Simulation summary

β-Pb3(PO4)2 (space group R-3m)
functional: r2SCAN+rVV10 shifted to the HSE06 gap
long-wavelength index of refraction: 2.06
high-frequency dielectric constant ε_∞: 4.24
refractive index at 589 nm: 2.11
long-wavelength birefringence: 0.022
birefringence at 589 nm: 0.028
Abbe number: 32
observed: Pb3(PO4)2 (C2/c): refractive index 1.97

1T-nickel ditelluride (space group P-3m1)
functional: r2SCAN+rVV10
absorptive part of the interband relative permittivity at 0.5 eV: 64
absorptive part of the interband relative permittivity at 0.75 eV: 47
absorptive part of the interband relative permittivity at 1 eV: 41
absorptive part of the interband relative permittivity at 1.25 eV: 37
absorptive part of the interband relative permittivity at 1.5 eV: 32
absorptive part of the interband relative permittivity at 2 eV: 22

Rh2ScGe (space group I4/mmm)
functional: r²SCAN
number of 4p electrons per germanium atom in filled states: 2.9
E_F-referenced center of mass of the occupied Ge 4p partial DOS: -4.29 eV

Ru5Ca2B4 (space group Fmmm)
functional: r²SCAN
DOS(E_F): 0.53 per eV per atom